Q: What does r²SCAN give for the (10-11) surface of ZrCoSn [P-62m]?
A: The surface energy is 1.67 J/m².

Q: What does r²SCAN give for Ti2IrAl3 (21-30) [P63/mmc, #194]?
A: The surface energy is 1.82 J/m².

Q: What does r²SCAN give for Co4Ni (3 1 2) [I4/m, #87]?
A: The surface energy is 2.62 J/m².

Q: What does r²SCAN give for the (11-20) surface of Ba3SeO6 [R-3]?
A: The surface energy is 0.62 J/m².

Task: estimate the GGA-PBEsol result for Hf15PtC8N8 (0 0 1) [P1, #1].
Answer: surface energy 2.05 J/m²

Q: What does r²SCAN give for Cu3HfTe4 (1 0 0) [P-43m, #215]?
A: The surface energy is 0.39 J/m².

Q: What does r²SCAN give for Ba3Ta2O7 (0 0 1) [I4/mmm, #139]?
A: The surface energy is 0.44 J/m².

Q: What does r²SCAN give for a (2 2 1) slab of Ta2N (ditantalum nitride) [P42/mnm, #136]?
A: The surface energy is 2.70 J/m².

Task: estimate the r²SCAN result for the (100) surface of CuRhSnS4 [P4122].
Answer: surface energy 0.77 J/m²

Task: estimate the r²SCAN result for CeIrZn2 (1 1 2) [Cmcm, #63].
Answer: surface energy 1.14 J/m²

Task: estimate the r²SCAN result for Ca2PtO4 (1 1 0) [Cmmm, #65].
Answer: surface energy 1.11 J/m²

Task: estimate the r²SCAN result for stannite-type CZTSe (1 1 0).
Answer: surface energy 0.45 J/m²

Task: estimate the r²SCAN result for Nb5Sn (01-12) [P-3m1, #164].
Answer: surface energy 2.07 J/m²

Task: estimate the r²SCAN+rVV10 result for a (1 1 1) slab of CsSH (cesium hydrosulfide) [P21/m, #11].
Answer: surface energy 0.20 J/m²

Task: estimate the r²SCAN result for AuIn3 (1 1 0) [P42/n, #86].
Answer: surface energy 0.40 J/m²

Task: estimate the r²SCAN result for Zr5Ge2As2 (1 0 0) [Cmce, #64].
Answer: surface energy 1.11 J/m²